r2SCAN predicts that tetragonal CaMnP2 [P4/nmm] has a nearest neighbours (Mn–P) of 2.40 Å, a nearest neighbours (P–P) of 2.69 Å and a nearest neighbours (Ca–P) of 2.95 Å.

r2SCAN predicts that tetragonal Ni4CuGa3 [P4/mmm] has an electrons per atom (filled shells, Ga 4p) of 2.5 and a band centre from the Fermi level (filled shells, Ga 4p) of -4.69 eV.

r2SCAN predicts that monoclinic FeRuSb4 [P2/m] has a sizes of spin moments (with spin-orbit coupling, Fe) of 1.68 μB.

r2SCAN gives tetragonal Li6Eu2P5 [I4/mmm] a resistivity times mean free path along worst axis of 108 ×10⁻¹⁶ Ω m² and a spin polarisation of current of 35 %.

r2SCAN gives tetragonal Sr2Pd3PtSn4 [P-4m2] a theoretical band gap of 0.00 eV.

r2SCAN predicts that monoclinic Zn2Si2As3P [C2] has an elastic constant (C46) of 0.9 GPa.

r2SCAN predicts that hexagonal Sr2Ir7In12 [P-6] has a states at the Fermi level of 0.51 per eV per atom.

r2SCAN gives tetragonal Sc3CuAu2 [P4/mmm] a colour CIELAB (L*) of 65, a colour CIELAB (a*) of 15, a colour CIELAB (b*) of 10 and a colour CIELAB (C*) of 18.

r2SCAN gives tetragonal ZrNi2Si2 [I4/mmm] a resistivity times mean free path along worst axis of 11.7 ×10⁻¹⁶ Ω m².

r2SCAN predicts that tetragonal SrPd3Te [I4mm] has an electrons per atom (filled shells, Pd 4d) of 9.4, a band centre from the Fermi level (filled shells, Pd 4d) of -2.67 eV, an electrons per atom (filled shells, Te 5s) of 1.7, a band centre from the Fermi level (filled shells, Te 5s) of -12.68 eV, an electrons per atom (filled shells, Te 5p) of 4.4 and a band centre from the Fermi level (filled shells, Te 5p) of -4.41 eV.

r2SCAN gives tetragonal Ta3VRu2 [P4/mmm] an interband ε2 (0.5 eV) of 56, an interband ε2 (0.75 eV) of 42, an interband ε2 (1 eV) of 46, an interband ε2 (1.25 eV) of 48, an interband ε2 (1.5 eV) of 39 and an interband ε2 (2 eV) of 27.

r2SCAN gives monoclinic La2Pd2Ga3 [C2/m] a quadrupole coupling size (Pd) of 132 MHz and a highest NQR line (Pd) of 36.4 MHz.

r2SCAN predicts that monoclinic IrPdSb [P21/m] has a colour CIELAB (L*) of 80, a colour CIELAB (a*) of -3, a colour CIELAB (b*) of 2 and a colour CIELAB (C*) of 4.

r2SCAN + SOC predicts that tetragonal Ca4PbPo5 [I4/mmm] has a valence spin splitting of 0.00 meV, a valence spin splitting coefficient α of 0.00 eV Å, a conduction spin splitting of 0.00 meV and a conduction spin splitting coefficient α of 0.00 eV Å.

r2SCAN shifted to the HSE06 gap gives monoclinic Na2CdUS4 [P2/m] a refractive index at 589 nm (at 37° from c) of 2.17, a refractive index at 589 nm (at 17° from a) of 2.32 and a refractive index at 589 nm (along b) of 2.45.

r2SCAN gives tetragonal LaScSn [P4/nmm] a permittivity at 633 nm (ε1) of 9.2 and a permittivity at 633 nm (ε2) of 17.